DFT results

r²SCAN gives lutetium scandate (P6₃cm) a calculated band gap of 3.37 eV.